DFT results

According to r2SCAN + spin-orbit coupling, n-type carriers in Cd₄Te₃Se in R3m (remark: The undoped crystal's own electrons and holes change the coefficient by 10 μV/K or more up to 10¹⁸ per cm³ at 900 K, and the second set's often at heavier doping and lower temperature too. Those values hang on the gap, and on giving electrons and holes the same relaxation time. r2SCAN usually makes a gap too narrow. HSE06 gives these bands a gap of 0.91 eV) has a Seebeck coefficient at 900 K (doping 1e+18 per cm³) of -308 μV/K, a Seebeck coefficient at 900 K (doping 1e+19 per cm³) of -177 μV/K and a Seebeck coefficient at 900 K (doping 1e+20 per cm³) of -65 μV/K.

At the r2SCAN + spin-orbit coupling level, p-type conduction in AuAgTeSe₃ in P2₁/m (remark: The undoped crystal's own electrons and holes change the coefficient by 10 μV/K or more up to 10¹⁹ per cm³ at 300 K, up to 10²⁰ at 600 K and up to 10²⁰ at 900 K, and the second set's often at heavier doping and lower temperature too. Those values hang on the overlap, and on giving electrons and holes the same relaxation time. r2SCAN can close a real gap. HSE06 gives these bands a gap of 0.28 eV) shows a Seebeck coefficient at 900 K (doping 1e+18 per cm³) of 6 μV/K, a Seebeck coefficient at 900 K (doping 1e+19 per cm³) of 18 μV/K, a Seebeck coefficient at 900 K (doping 1e+20 per cm³) of 100 μV/K and a Seebeck coefficient at 900 K (doping 1e+21 per cm³) of 81 μV/K.

According to HSE06 + spin-orbit coupling, n-type carriers in Al₃InSb₄ in P-43m has a Seebeck coefficient at 900 K (doping 1e+18 per cm³) of -608 μV/K, a Seebeck coefficient at 900 K (doping 1e+19 per cm³) of -415 μV/K, a Seebeck coefficient at 900 K (doping 1e+20 per cm³) of -252 μV/K and a Seebeck coefficient at 900 K (doping 1e+21 per cm³) of -135 μV/K.

At the r2SCAN + spin-orbit coupling level, n-type carriers in Zn₂Ca₂As₃ in C2/m (remark: The undoped crystal's own electrons and holes change the coefficient by 10 μV/K or more up to 10¹⁸ per cm³ at 600 K and up to 10¹⁹ at 900 K, and the second set's often at heavier doping and lower temperature too. Those values, of which some even have their sign reversed, hang on the gap, and on giving electrons and holes the same relaxation time. r2SCAN usually makes a gap too narrow. HSE06 gives these bands a gap of 0.80 eV) shows a Seebeck coefficient at 900 K (doping 1e+18 per cm³) of 23 μV/K, a Seebeck coefficient at 900 K (doping 1e+19 per cm³) of -214 μV/K, a Seebeck coefficient at 900 K (doping 1e+20 per cm³) of -213 μV/K and a Seebeck coefficient at 900 K (doping 1e+21 per cm³) of -62 μV/K.

At the HSE06 + spin-orbit coupling level, p-type conduction in W₃Se₂S₄ in P3m1 shows a Seebeck coefficient at 900 K (doping 1e+18 per cm³) of 503 μV/K, a Seebeck coefficient at 900 K (doping 1e+19 per cm³) of 344 μV/K, a Seebeck coefficient at 900 K (doping 1e+20 per cm³) of 159 μV/K and a Seebeck coefficient at 900 K (doping 1e+21 per cm³) of 82 μV/K.

According to r2SCAN + spin-orbit coupling, p-type conduction in Pb₂O₂HI in C2/m has a Seebeck coefficient at 900 K (doping 1e+18 per cm³) of 742 μV/K, a Seebeck coefficient at 900 K (doping 1e+19 per cm³) of 544 μV/K, a Seebeck coefficient at 900 K (doping 1e+20 per cm³) of 346 μV/K and a Seebeck coefficient at 900 K (doping 1e+21 per cm³) of 151 μV/K.

At the r2SCAN + spin-orbit coupling level, p-type conduction in ThSrBr₆ in Pmma shows a Seebeck coefficient at 900 K (doping 1e+18 per cm³) of 728 μV/K, a Seebeck coefficient at 900 K (doping 1e+19 per cm³) of 529 μV/K, a Seebeck coefficient at 900 K (doping 1e+20 per cm³) of 333 μV/K and a Seebeck coefficient at 900 K (doping 1e+21 per cm³) of 151 μV/K.

According to HSE06 + spin-orbit coupling, holes in Sc(NH3)Br3 in P-1 has a Seebeck coefficient at 900 K (doping 1e+18 per cm³) of 713 μV/K, a Seebeck coefficient at 900 K (doping 1e+19 per cm³) of 515 μV/K, a Seebeck coefficient at 900 K (doping 1e+20 per cm³) of 318 μV/K and a Seebeck coefficient at 900 K (doping 1e+21 per cm³) of 134 μV/K.